Calculated properties

[binary-encounter-Bethe (BEB) theory on G0W0 levels//ωB97X-D3(BJ)] gaseous IrCp(chd), name: (1,3-cyclohexadiene)(cyclopentadienyl)iridium (remark: not checked against measurements): 8 eV total electron ionisation (EI) cross-section = 0.196 Å², 10 eV total electron ionisation (EI) cross-section = 1.88 Å², 12 eV total electron ionisation (EI) cross-section = 4.19 Å², 15 eV total electron ionisation (EI) cross-section = 8.63 Å², 20 eV total electron ionisation (EI) cross-section = 16.4 Å², 30 eV total electron ionisation (EI) cross-section = 27.2 Å²
[B3LYP-D4/C-PCM with 12 explicit outer waters] [In(C3H4N2)2(OH)(H2O)3]²⁺ complex in water, octahedral, singlet, ligand bound by 2 ring N, protonated at ring N ×2; ligand, in any protonation state: pyrazole: mean coordination bond length ⟨In–N(ring)⟩ = 2.256 Å, average In–OH bond length = 2.110 Å, mean In–O(aqua) distance = 2.245 Å, number of hydrogen bonds donated to outer-sphere water molecules = 9, number of H-bonds accepted from outer-shell waters = 3
[r²SCAN-D4/SMD//B3LYP-D4] neutral aqueous hydrolysis of Si(NH2)3–N(CH3)SiH3 (a cluster mimicking SiCN) at the Si–N bond, pure water, 3 explicit water molecules added, via the associative pathway (remark: this method missed its lab check; the change with temperature is unreliable; ωB97M-V's Si-N barriers are far below those from measured etch rates): log10(k_Eyring/s⁻¹) per bond at 80 °C in pure water = 0.9, log10(k_Eyring/s⁻¹) per bond at 160 °C in pure water = 1.5
[GGA-PBEsol] rhodium (space group No. 225), ruthenium as a solute on the (111) face, surface: vicinal (332) (unreconstructed), step: B (close-packed, triangular microfacet), terrace width: 12.3 Å, line density: 1 Ru/8.0 Å of step, site: substitutional Ru_Rh (top layer, step foot) (remark: converged only to about 0.04 eV): work function minus that of the bare surface = 0.09 eV
[HSE] amorphous HfO2 on an amorphous Al2O3 substrate, Al atom (bonded to 5 O at 1.74 to 2.03 Å; 3.1 Å from the defect's centre; 0.9 Å into the amorphous Al2O3 from the interface) at an O vacancy with added H (charge +1; 0.5 Å into the amorphous HfO2 from the interface) in a stack (remark: one small model of the interface; includes a wider rearrangement of the stack; atoms move off their sites): ground-state IAO charge of Al = 1.27 e
[RPBE//rev-vdW-DF2] the reaction Co(CH3N(CH2)CH2CH2N(CH3)CH3)* → Co* + CH3N(CH2)CH2CH2N(CH3)CH3* on Al/Co-terminated CoAl(110) precovered with 2.2 I per nm², 0.91 nm² cell (remark: the barrier may be too high, as the path starts above the reactants' lowest state; only an estimate, as no saddle converged; the clean surface's value is doubtful): ETS(covered) − ETS(clean), both relative to the gas phase = 0.35 eV
[PBEsol on r²SCAN geometries] added W atom in a-LaAlO3, q = +2, EF = Eg/2 above the VBM, average of the lowest-energy sites of all cells (remark: not checked against measurements; a learned potential made the glass): formation energy in the W-rich limit (bulk W reference) = 2.89 eV, solution energy relative to a free W atom = -6.25 eV
[optB86b-vdW on r²SCAN geometries] Al3Ni2 (space group No. 164), ruthenium diffusion by exchange with a vacancy, Ni sublattice, paired with V_Ni, rich limits at the elemental references or the onset of spontaneous vacancy formation, other compounds not considered (remark: the same calculation in r2SCAN missed its lab check; the whole cell distorts, so it may depend on the cell's size; diffusion in real samples may be far faster): Q with thermal equilibrium vacancies (Ni-rich limit) = 4.42 eV, Q with thermal equilibrium vacancies (Al-rich limit) = 2.88 eV
[HSE06 on r²SCAN geometries] aluminum antimonide (space group No. 216), Al-site Fe at the 30° Sb-core Shockley partial, Burgers vector 1/6⟨112⟩, line along ⟨110⟩, glide plane (111), core structure: glide set, with its core atoms paired along the line, one defect per 17.5 Å of line (remark: the same calculation in r2SCAN missed its lab check in Si; includes the potential of a charged line, which depends on the cell): segregation energy to the dislocation with EF at VBM + 0.14 eV, sign chosen so that positive means attraction = 0.42 eV, segregation energy to the dislocation with EF at VBM + 1.01 eV, sign chosen so that positive means attraction = 0.48 eV
[optB88-vdW//rev-vdW-DF2] decomposition of adsorbed SiH2I2 to adsorbed SiH2I and adsorbed I on silicon-terminated tetragonal WSi2(112) with 5.6 preadsorbed iodine atoms per square nanometer, supercell area of 1.24 nm² (remark: the same calculation in rev-vdW-DF2 missed its lab check on clean surfaces' barriers; the layer has a lower arrangement that the search missed; the surface itself rearranges; the layer rearranges into a higher form than its reference, and a lower one may exist; may include a further rebuilding of the surface): transition-state energy relative to the gas-phase reactant = 1.32 eV, ETS(covered) − ETS(clean), both relative to the gas phase = 1.81 eV
[LC-ωPBE-D3(BJ)/SMD//B3LYP-D4] the aqueous cleavage of the Al-O bond of [Al(OH)3-OSi(OH)3]⁻ (a cluster model of a silicate of Al) by HF2⁻, 3 further explicit waters, etchant at 1 mol/L, an alternative to the lowest path found, a path on which the metal first binds the new group (remark: this method missed its lab check; continuum solvation is poor at so high a charge; the metal has fewer neighbors than in many solids, so may react far more easily than its film; the metal may hold too few waters; ωB97M-V's barriers on metals are below measured ones; forms with a further bridge, which can be much lower, were left out): ΔG‡ at 25 °C (maximum rise in G from the reactants or any prior minimum) = 48.6 kJ mol⁻¹
[r²SCAN+rVV10] non-crystalline SiO2 of normal mass density from a bond-switching simulation, reaction Si-O + H2 → Si-H + H-O of one molecule with one Si-O bond, one 1.61 Å bond taken as typical, in a 146° Si–O–Si linkage with 4 O on the attacked Si and 2 Si on the leaving-group O, on reaching the transition state (remark: the glass is a bond-switching model): net Bader charge of the silicon atom under attack = 3.21 e, AIM charge on the departing oxygen atom = -1.54 e, atoms-in-molecules (AIM) net charge of the molecule's attacking hydrogen = -0.61 e, Bader charge of the transferred hydrogen = 0.57 e